Calculations on Br replacing Te (site 4 of 4) in Ga₈S₃SeTe₄ (space group Pm, no. 6) (substitution level 1/8) with EV93 yield a calculated electronic gap between occupied and empty levels of 0.000 eV. With GGA-PBEsol, we obtain for N₂O₃Sc₆ (space group C2/m, no. 12) a mean atomic volume of 12.0 Å³/atom. With r²SCAN, we obtain for BC₃V₆ (space group C2/m, no. 12) a density of 5.910 g/cc, an average nearest-neighbor distance of 2.013 angstrom, a lattice constant a of 9.468 angstrom, a unit-cell parameter b of 2.911 angstrom, a unit-cell parameter c of 7.188 angstrom and a conventional-cell β of 90.27 deg. Calculations on a sheet of AlB₃N₂P₂ (space group Cm, no. 8) (2L) with rev-vdW-DF2 (remark: doubtful) yield an ionization energy of 5.57 eV. Calculations on NbS₆Sn₂ (space group R3̄, no. 148) with GGA-PBEsol yield a density of states within about 0.2 eV of the Fermi energy of 0.273 states/eV per atom. Calculations on a neutral H interstitial in MgZr2Al (space group I4/mmm) (32-atom cell) with HSE06 yield a density of states within about 0.4 eV of the Fermi energy of 0.646 states/eV per atom. With MACE-MPA-0 (machine-learned potential), we obtain for a neutral Cs vacancy defect in CsGdMnSe₃ (space group Cmcm, no. 63) (36-atom supercell, elemental reference states) (remark: not the ground state) an E_f of 2.44 eV. Calculations on a (001) film of GaPdSc (approximately 8 Å thick, with In on the outermost Ga sites) with GGA-PBEsol yield an average nearest-neighbor distance of 2.598 angstrom, a thickness t measured between outermost atomic centres of 6.945 angstrom and a separation between a replacement atom and the closest atom in the rest of the thin film of 2.723 angstrom. Calculations on Cd substituting for Ga (site 1 of 3) in La4Ga3Sn (space group Pmm2) (1 in 12) with r2SCAN+D3(BJ)-ATM yield an energy of substitution of 0.99 eV. Calculations on Au₃BiInSb (space group P2₁/m, no. 11) with GGA-PBEsol (remark: without LO-TO splitting) yield an ω_max(Γ) of 143 cm^-1. With LDA, we obtain for Na replacing K in rock-salt HK (substitution level 1/16) a calculated largest Eg near the Fermi energy of 2.816 eV and a calculated electronic gap between occupied and empty levels of 2.816 eV. Calculations on MgRhZr (space group P4/nmm, no. 129) with PET-OMAD-S (machine-learned potential) yield a C44 of 62.09 GPa, a Poisson's ratio (Voigt–Reuss–Hill average) of 0.249, a longitudinal wave velocity of the polycrystalline aggregate of 4.574 km s⁻¹, a S-wave velocity of the polycrystalline material of 2.642 km s⁻¹ and a ΘD (elastic) of 334.3 K.